{"compound": "CuPt-ordered GaAlAs2", "system": "(11-20) face, t_film = 8.0 Å", "method": "HSE06@PBE", "ionization potential (IP) [eV]": 5.52}